DFT results

With r²SCAN, we obtain for an O atom (bonded to 1 In and 3 Zn; 2.62 Å from the defect) at an O vacancy with one H 2.1 Å away (charge -1; as H on metal; the missing O was bonded to 2 In and 2 Zn; the metals nearest to the vacant site are Zn at 1.7 Å, In at 2.0 Å, Zn at 2.3 Å, In at 2.6 Å and Zn at 2.6 Å) in amorphous indium zinc oxide with an atomic In:Zn ratio of 1:3 (remark: not checked against measurements; a learned potential made the glass; it may ionize in a larger cell; metals trap two of the electrons, and in HSE06 such forms are almost never as stable as charge +1; without the cell's charged background, about 0.2 eV higher per unit of positive charge; with the core hole its sign may differ) an O 1s BE shift (initial state only) vs. mean O BE of the defect-free film of 0.24 eV and an initial-state ΔBE(O 1s) vs. the same atom without the defect of -0.35 eV. With r²SCAN, we obtain for an O atom (bonded to 3 In; 2.87 Å from the defect) at an O vacancy (charge 0; the missing O was bonded to 4 In; nearest metals In at 1.9 Å, In at 1.9 Å, In at 2.3 Å, In at 2.4 Å and In at 3.8 Å) in amorphous indium zinc oxide with an atomic In:Zn ratio of 5:1 (remark: not checked against measurements; a learned potential made the glass; it may ionize in a larger cell; with the core hole its sign may differ) an O 1s BE shift (initial state only) vs. mean O BE of the defect-free film of 0.15 eV and an initial-state ΔBE(O 1s) vs. the same atom without the defect of 0.38 eV. Calculations on an O atom (bonded to 1 Ga and 3 Zn; 2.45 Å from the defect) at an O vacancy (charge +2; the missing O was bonded to 1 Ga and 2 Zn; nearest metals Ga at 2.4 Å, Zn at 2.7 Å, Zn at 2.7 Å, Zn at 2.7 Å and Zn at 2.8 Å) in amorphous Ga-Zn oxide (Ga:Zn = 1:5) with r²SCAN (remark: not checked against measurements; a learned potential made the glass; without the cell's charged background, about 0.2 eV higher per unit of positive charge; with the core hole its sign may differ) yield an O 1s BE shift (initial state only) vs. mean O BE of the defect-free film of 0.82 eV and an initial-state ΔBE(O 1s) vs. the same atom without the defect of 0.70 eV. With r²SCAN, we obtain for an O atom (neighbours Ga at 1.77 Å (which has 4 O), Zn at 1.97 Å (3 O), Zn at 2.01 Å (5 O); 2.84 Å from the defect) at interstitial H (charge -1; as H on metal; nearest metals Zn at 1.7 Å, Zn at 1.7 Å, Zn at 3.2 Å, Ga at 3.3 Å and Ga at 3.3 Å) in amorphous gallium zinc oxide with an atomic Ga:Zn ratio of 1:1 (remark: not checked against measurements; a learned potential made the glass; usually not the lowest form at this charge; without the cell's charged background, about 0.2 eV higher per unit of positive charge; with the core hole its sign may differ) an O 1s BE shift (initial state only) vs. mean O BE of the defect-free film of -1.31 eV and an initial-state ΔBE(O 1s) vs. the same atom without the defect of -0.96 eV. Calculations on an O atom (bonded to 2 In and 2 Ga; 2.52 Å from the defect) at an O vacancy holding two H (charge 0; as two H on metals; the missing O was bonded to 1 In and 2 Ga; nearest metals Ga at 2.0 Å, Ga at 2.2 Å, In at 2.7 Å, In at 3.4 Å and In at 3.6 Å) in amorphous 3:1:1 indium-gallium-zinc oxide with r²SCAN (remark: not checked against measurements; a learned potential made the glass; with the core hole its sign may differ) yield an O 1s BE shift (initial state only) vs. mean O BE of the defect-free film of 0.73 eV and an initial-state ΔBE(O 1s) vs. the same atom without the defect of 0.39 eV. With r²SCAN, we obtain for an O atom (bonded to 4 In; 3.30 Å from the defect) at an O vacancy holding one H (charge -1; as H on metal; the missing O was bonded to 1 In, 1 Ga and 1 Zn; nearest metals Ga at 1.8 Å, Zn at 1.9 Å, Zn at 2.5 Å, In at 2.7 Å and Ga at 3.6 Å) in amorphous 2:1:2 indium-gallium-zinc oxide (remark: not checked against measurements; a learned potential made the glass; it may ionize in a larger cell; metals trap two of the electrons, and in HSE06 such forms are almost never as stable as charge +1; without the cell's charged background, about 0.2 eV higher per unit of positive charge; with the core hole its sign may differ) an O 1s BE shift (initial state only) vs. mean O BE of the defect-free film of -0.16 eV and an initial-state ΔBE(O 1s) vs. the same atom without the defect of -0.12 eV. Calculations on an O atom (bonded to 2 In and 2 Zn; 3.97 Å from the defect) at interstitial H (charge +1; as a hydroxyl; nearest metals Zn at 2.6 Å, In at 2.6 Å, In at 2.7 Å, In at 2.7 Å and In at 2.8 Å) in amorphous In-Ga-Zn oxide (In:Ga:Zn = 5:1:3) with r²SCAN (remark: not checked against measurements; a learned potential made the glass; without the cell's charged background, about 0.2 eV higher per unit of positive charge; with the core hole its sign may differ) yield an O 1s BE shift (initial state only) vs. mean O BE of the defect-free film of -0.39 eV and an initial-state ΔBE(O 1s) vs. the same atom without the defect of -0.22 eV. Calculations on an O atom (bonded to 3 Ga; 3.38 Å from the defect) at an O vacancy holding one H (charge -1; as H on metal; the missing O was bonded to 3 Ga; nearest metals Ga at 1.6 Å, Ga at 1.9 Å, Ga at 2.1 Å, Ga at 3.2 Å and Ga at 3.4 Å) in amorphous Ga2O3 with r²SCAN (remark: not checked against measurements; a learned potential made the glass; metals trap two of the electrons; without the cell's charged background, about 0.2 eV higher per unit of positive charge; with the core hole its sign may differ) yield an O 1s BE shift (initial state only) vs. mean O BE of the defect-free film of -0.06 eV and an initial-state ΔBE(O 1s) vs. the same atom without the defect of 0.10 eV. Calculations on an O atom (bonded to 2 In and 1 Ga; to 3 In and 1 Ga without the defect; 3.52 Å from the defect) at interstitial H (charge -1; as a hydroxyl; nearest metals Ga at 2.3 Å, In at 2.4 Å, In at 2.5 Å, In at 2.7 Å and In at 2.8 Å) in amorphous indium gallium oxide with an atomic In:Ga ratio of 2:1 with r²SCAN (remark: not checked against measurements; a learned potential made the glass; it may ionize in a larger cell; metals trap two of the electrons, and in HSE06 such forms are almost never as stable as charge +1; without the cell's charged background, about 0.2 eV higher per unit of positive charge; with the core hole its sign may differ) yield an O 1s BE shift (initial state only) vs. mean O BE of the defect-free film of 0.35 eV and an initial-state ΔBE(O 1s) vs. the same atom without the defect of 0.05 eV. With r²SCAN, we obtain for an O atom (bonded to 4 In; 3.31 Å from the defect) at an O vacancy holding two H (charge 0; as two H on metals; the missing O was bonded to 3 In and 1 Ga; nearest metals Ga at 2.1 Å, In at 2.2 Å, In at 2.2 Å, In at 2.3 Å and In at 3.6 Å) in amorphous In-Ga oxide (In:Ga = 3:1) (remark: not checked against measurements; a learned potential made the glass; with the core hole its sign may differ) an O 1s BE shift (initial state only) vs. mean O BE of the defect-free film of -0.19 eV and an initial-state ΔBE(O 1s) vs. the same atom without the defect of 0.00 eV. Calculations on an O atom (bonded to 2 In and 2 Zn; to 2 In and 1 Zn without the defect; 2.56 Å from the defect) at an O vacancy holding one H (charge -1; as H on metal; the missing O was bonded to 2 In and 2 Zn; nearest metals Zn at 1.7 Å, Zn at 2.0 Å, In at 2.1 Å, In at 2.1 Å and In at 3.1 Å) in amorphous 1:1:2 indium-gallium-zinc oxide with r²SCAN (remark: not checked against measurements; a learned potential made the glass; it may ionize in a larger cell; metals trap two of the electrons, and in HSE06 such forms are almost never as stable as charge +1; without the cell's charged background, about 0.2 eV higher per unit of positive charge; with the core hole its sign may differ) yield an O 1s BE shift (initial state only) vs. mean O BE of the defect-free film of -0.49 eV and an initial-state ΔBE(O 1s) vs. the same atom without the defect of -0.33 eV. Calculations on an O atom (bonded to 2 Ga and 1 Zn; to 1 In, 2 Ga and 1 Zn without the defect; 1.81 Å from the defect) at interstitial H (charge -1; as a hydroxyl; nearest metals Ga at 2.5 Å, Ga at 2.6 Å, Ga at 2.6 Å, In at 2.8 Å and In at 2.8 Å) in amorphous 3:2:1 indium-gallium-zinc oxide with r²SCAN (remark: not checked against measurements; a learned potential made the glass; it may ionize in a larger cell; metals trap two of the electrons, and in HSE06 such forms are almost never as stable as charge +1; includes a lasting rearrangement of the glass; without the cell's charged background, about 0.2 eV higher per unit of positive charge; with the core hole its sign may differ) yield an O 1s BE shift (initial state only) vs. mean O BE of the defect-free film of 0.20 eV and an initial-state ΔBE(O 1s) vs. the same atom without the defect of 0.11 eV. With r²SCAN, we obtain for an O atom (of a hydroxyl; neighbours Ga at 1.95 Å (which has 5 O), In at 2.21 Å (5 O); H at 0.985 Å; 0.98 Å from the defect) at interstitial H (charge -1; as a hydroxyl; nearest metals Ga at 2.4 Å, Ga at 2.6 Å, In at 2.6 Å, Ga at 2.7 Å and In at 3.0 Å) in amorphous In-Ga oxide (In:Ga = 1:2) (remark: not checked against measurements; a learned potential made the glass; metals trap two of the electrons, and in HSE06 such forms are almost never as stable as charge +1; without the cell's charged background, about 0.2 eV higher per unit of positive charge; with the core hole its sign may differ) an O 1s BE shift (initial state only) vs. mean O BE of the defect-free film of 0.28 eV and an initial-state ΔBE(O 1s) vs. the same atom without the defect of 0.24 eV. Calculations on an O atom (bonded to 3 Ga; 3.46 Å from the defect) at an O vacancy (charge +2; the missing O was bonded to 3 Ga; nearest metals Ga at 2.1 Å, Ga at 2.5 Å, Ga at 2.8 Å, Ga at 3.1 Å and Ga at 3.2 Å) in amorphous indium gallium oxide with an atomic In:Ga ratio of 1:5 with r²SCAN (remark: not checked against measurements; a learned potential made the glass; without the cell's charged background, about 0.2 eV higher per unit of positive charge; with the core hole its sign may differ) yield an O 1s BE shift (initial state only) vs. mean O BE of the defect-free film of -0.45 eV and an initial-state ΔBE(O 1s) vs. the same atom without the defect of -0.14 eV. Calculations on an O atom (bonded to 2 In and 1 Ga; 2.56 Å from the defect) at an O vacancy with one H 3.4 Å away (charge -1; as H on metal; the missing O was bonded to 3 In and 1 Ga; the metals nearest to the vacant site are In at 1.5 Å, In at 2.0 Å, Ga at 2.2 Å, In at 3.3 Å and Ga at 3.6 Å) in amorphous indium gallium oxide with an atomic In:Ga ratio of 1:1 with r²SCAN (remark: not checked against measurements; a learned potential made the glass; metals trap two of the electrons, and in HSE06 such forms are almost never as stable as charge +1; without the cell's charged background, about 0.2 eV higher per unit of positive charge; with the core hole its sign may differ) yield an O 1s BE shift (initial state only) vs. mean O BE of the defect-free film of -0.06 eV and an initial-state ΔBE(O 1s) vs. the same atom without the defect of 0.11 eV. With r²SCAN, we obtain for an O atom (of a hydroxyl; neighbours Zn at 1.99 Å (which has 4 O), Zn at 2.00 Å (4 O), Zn at 2.15 Å (4 O); H at 0.987 Å; 0.99 Å from the defect) at interstitial H (charge +1; as a hydroxyl; nearest metals Zn at 2.3 Å, Zn at 2.5 Å, Zn at 2.5 Å, In at 2.6 Å and Zn at 2.7 Å) in amorphous indium zinc oxide with an atomic In:Zn ratio of 1:2 (remark: not checked against measurements; a learned potential made the glass; without the cell's charged background, about 0.2 eV higher per unit of positive charge; with the core hole its sign may differ) an O 1s BE shift (initial state only) vs. mean O BE of the defect-free film of 0.40 eV and an initial-state ΔBE(O 1s) vs. the same atom without the defect of 0.95 eV. Calculations on an O atom (of a hydroxyl; neighbours In at 2.13 Å (which has 5 O), In at 2.16 Å (6 O); H at 0.986 Å; 0.99 Å from the defect) at interstitial H (charge -1; as a hydroxyl; nearest metals In at 2.4 Å, In at 2.5 Å, In at 2.7 Å, In at 2.9 Å and Ga at 3.2 Å) in amorphous 10:1:1 indium-gallium-zinc oxide with r²SCAN (remark: not checked against measurements; a learned potential made the glass; it may ionize in a larger cell; metals trap two of the electrons, and in HSE06 such forms are almost never as stable as charge +1; includes a lasting rearrangement of the glass; without the cell's charged background, about 0.2 eV higher per unit of positive charge; with the core hole its sign may differ) yield an O 1s BE shift (initial state only) vs. mean O BE of the defect-free film of 0.31 eV and an initial-state ΔBE(O 1s) vs. the same atom without the defect of 0.32 eV. With r²SCAN, we obtain for an O atom (bonded to 1 In and 2 Ga; 2.71 Å from the defect) at an O vacancy holding one H (charge +1; as H on metal; the missing O was bonded to 1 In and 2 Ga; nearest metals Ga at 2.1 Å, In at 2.5 Å, Ga at 2.6 Å, Ga at 3.2 Å and Ga at 3.4 Å) in amorphous 1:4:1 indium-gallium-zinc oxide (remark: not checked against measurements; a learned potential made the glass; without the cell's charged background, about 0.2 eV higher per unit of positive charge; with the core hole its sign may differ) an O 1s BE shift (initial state only) vs. mean O BE of the defect-free film of -0.69 eV and an initial-state ΔBE(O 1s) vs. the same atom without the defect of 0.13 eV. With r²SCAN, we obtain for an O atom (bonded to 2 In and 1 Zn; to 2 In and 2 Zn without the defect; 1.66 Å from the defect) at an O vacancy (charge +2; the missing O was bonded to 3 In and 1 Zn; nearest metals In at 2.2 Å, Zn at 2.4 Å, In at 2.4 Å, In at 2.5 Å and Zn at 2.8 Å) in amorphous 2:1:3 indium-gallium-zinc oxide (remark: not checked against measurements; a learned potential made the glass; without the cell's charged background, about 0.2 eV higher per unit of positive charge; with the core hole its sign may differ) an O 1s BE shift (initial state only) vs. mean O BE of the defect-free film of 0.26 eV and an initial-state ΔBE(O 1s) vs. the same atom without the defect of 0.25 eV. Calculations on an O atom (bonded to 3 In and 1 Zn; 3.51 Å from the defect) at interstitial H (charge +1; as a hydroxyl; nearest metals Zn at 2.4 Å, In at 2.5 Å, Zn at 2.5 Å, In at 2.9 Å and Zn at 3.1 Å) in amorphous indium zinc oxide with an atomic In:Zn ratio of 2:1 with r²SCAN (remark: not checked against measurements; a learned potential made the glass; without the cell's charged background, about 0.2 eV higher per unit of positive charge; with the core hole its sign may differ) yield an O 1s BE shift (initial state only) vs. mean O BE of the defect-free film of -0.07 eV and an initial-state ΔBE(O 1s) vs. the same atom without the defect of 0.32 eV. Calculations on an O atom (bonded to 3 Ga; to 2 Ga and 1 Zn without the defect; 3.62 Å from the defect) at interstitial H (charge -1; as a hydroxyl; nearest metals Ga at 2.5 Å, Ga at 2.8 Å, Ga at 2.8 Å, Ga at 2.8 Å and Zn at 3.2 Å) in amorphous gallium zinc oxide with an atomic Ga:Zn ratio of 5:1 with r²SCAN (remark: not checked against measurements; a learned potential made the glass; metals trap two of the electrons; without the cell's charged background, about 0.2 eV higher per unit of positive charge; with the core hole its sign may differ) yield an O 1s BE shift (initial state only) vs. mean O BE of the defect-free film of -0.25 eV and an initial-state ΔBE(O 1s) vs. the same atom without the defect of 0.38 eV. With r²SCAN, we obtain for an O atom (bonded to 2 Ga and 1 Zn; 3.88 Å from the defect) at interstitial H (charge +1; as a hydroxyl; nearest metals Ga at 2.3 Å, Zn at 2.5 Å, Zn at 2.5 Å, Ga at 2.9 Å and Ga at 3.1 Å) in amorphous gallium zinc oxide with an atomic Ga:Zn ratio of 2:1 (remark: not checked against measurements; a learned potential made the glass; without the cell's charged background, about 0.2 eV higher per unit of positive charge; with the core hole its sign may differ) an O 1s BE shift (initial state only) vs. mean O BE of the defect-free film of 0.34 eV and an initial-state ΔBE(O 1s) vs. the same atom without the defect of 0.05 eV. With r²SCAN, we obtain for an O atom (bonded to 1 In, 1 Ga and 1 Zn; 3.51 Å from the defect) at interstitial H (charge -1; as a hydroxyl; nearest metals Ga at 2.4 Å, In at 2.7 Å, In at 2.7 Å, In at 2.9 Å and In at 3.1 Å) in amorphous 4:1:1 indium-gallium-zinc oxide (remark: not checked against measurements; a learned potential made the glass; metals trap two of the electrons, and in HSE06 such forms are almost never as stable as charge +1; includes a lasting rearrangement of the glass; without the cell's charged background, about 0.2 eV higher per unit of positive charge; with the core hole its sign may differ) an O 1s BE shift (initial state only) vs. mean O BE of the defect-free film of 0.53 eV and an initial-state ΔBE(O 1s) vs. the same atom without the defect of 0.30 eV. Calculations on an O atom (bonded to 2 In and 1 Zn; to 3 In and 1 Zn without the defect; 2.76 Å from the defect) at an O vacancy with one H 3.2 Å away (charge -1; as H on metal; the missing O was bonded to 1 In, 1 Ga and 1 Zn; the metals nearest to the vacant site are In at 1.7 Å, In at 2.0 Å, In at 2.3 Å, Zn at 2.3 Å and Zn at 3.7 Å) in amorphous In-Ga-Zn oxide (In:Ga:Zn = 5:1:6) with r²SCAN (remark: not checked against measurements; a learned potential made the glass; the structure isn't a minimum in HSE06; metals trap two of the electrons, and in HSE06 such forms are almost never as stable as charge +1; without the cell's charged background, about 0.2 eV higher per unit of positive charge; with the core hole its sign may differ) yield an O 1s BE shift (initial state only) vs. mean O BE of the defect-free film of -0.50 eV and an initial-state ΔBE(O 1s) vs. the same atom without the defect of -0.03 eV. With r²SCAN, we obtain for an O atom (bonded to 1 In, 2 Ga and 1 Zn; 4.00 Å from the defect) at an O vacancy holding two H (charge +2; as one H on metal and a hydroxyl; the missing O was bonded to 3 In and 1 Zn; nearest metals In at 2.2 Å, In at 2.4 Å, Zn at 2.5 Å, In at 3.1 Å and In at 3.2 Å) in amorphous 1:3:6 indium-gallium-zinc oxide (remark: not checked against measurements; a learned potential made the glass; without the cell's charged background, about 0.2 eV higher per unit of positive charge; with the core hole its sign may differ) an O 1s BE shift (initial state only) vs. mean O BE of the defect-free film of 0.96 eV and an initial-state ΔBE(O 1s) vs. the same atom without the defect of 0.05 eV. Calculations on an O atom (bonded to 2 In and 1 Ga; 2.99 Å from the defect) at an O vacancy holding one H (charge +1; as H on metal; the missing O was bonded to 1 In and 2 Ga; nearest metals Ga at 1.6 Å, Ga at 2.8 Å, In at 2.8 Å, In at 2.9 Å and Zn at 3.2 Å) in amorphous 1:2:1 indium-gallium-zinc oxide with r²SCAN (remark: not checked against measurements; a learned potential made the glass; without the cell's charged background, about 0.2 eV higher per unit of positive charge; with the core hole its sign may differ) yield an O 1s BE shift (initial state only) vs. mean O BE of the defect-free film of 0.15 eV and an initial-state ΔBE(O 1s) vs. the same atom without the defect of -0.05 eV. With PBEsol on HSE06 geometries, we obtain for the model's only O atom bonded to three Hf and one In in the amorphous HfO2 in a stack of a-HfO2/a-InGa3Zn2O8 stack (remark: atoms' shifts narrowly missed their lab check; one small model of the interface) an O 1s binding energy shift in the initial-state approximation, relative to the average binding energy in the interior of the amorphous HfO2 of 0.65 eV. With r²SCAN, we obtain for an O atom (bonded to 2 In, 1 Ga and 1 Zn; to 1 In, 1 Ga and 1 Zn without the defect; 3.42 Å from the defect) at an O vacancy with one H 3.9 Å away (charge -1; as H on metal; the missing O was bonded to 1 In, 2 Ga and 1 Zn; the metals nearest to the vacant site are Zn at 1.5 Å, Ga at 1.8 Å, Ga at 2.1 Å, Zn at 2.6 Å and In at 3.6 Å) in amorphous In-Ga-Zn oxide (In:Ga:Zn = 2:3:1) (remark: not checked against measurements; a learned potential made the glass; metals trap two of the electrons, and in HSE06 such forms are almost never as stable as charge +1; without the cell's charged background, about 0.2 eV higher per unit of positive charge; with the core hole its sign may differ) an O 1s BE shift (initial state only) vs. mean O BE of the defect-free film of 0.12 eV and an initial-state ΔBE(O 1s) vs. the same atom without the defect of 0.13 eV. With r²SCAN, we obtain for an O atom (bonded to 4 In; 3.55 Å from the defect) at an O vacancy (charge 0; the missing O was bonded to 2 In and 2 Zn; nearest metals In at 1.7 Å, In at 2.0 Å, Zn at 2.1 Å, Zn at 2.5 Å and In at 3.6 Å) in amorphous indium zinc oxide with an atomic In:Zn ratio of 1:1 (remark: not checked against measurements; a learned potential made the glass; with the core hole its sign may differ) an O 1s BE shift (initial state only) vs. mean O BE of the defect-free film of 0.12 eV and an initial-state ΔBE(O 1s) vs. the same atom without the defect of -0.39 eV. Calculations on an O atom (bonded to 3 In; to 4 In without the defect; 3.04 Å from the defect) at an O vacancy with one H 3.4 Å away (charge -1; as H on metal; the missing O was bonded to 3 In and 1 Zn; the metals nearest to the vacant site are Ga at 1.6 Å, In at 1.7 Å, In at 2.4 Å, Zn at 3.0 Å and In at 3.6 Å) in amorphous 2:1:1 indium-gallium-zinc oxide with r²SCAN (remark: not checked against measurements; a learned potential made the glass; metals trap two of the electrons, and in HSE06 such forms are almost never as stable as charge +1; without the cell's charged background, about 0.2 eV higher per unit of positive charge; with the core hole its sign may differ) yield an O 1s BE shift (initial state only) vs. mean O BE of the defect-free film of -0.24 eV and an initial-state ΔBE(O 1s) vs. the same atom without the defect of -0.11 eV.